* Ga6S2OSe6 in Imm2, on the lattice of Al6S2OSe6: HSE calculated band gap 2.76 eV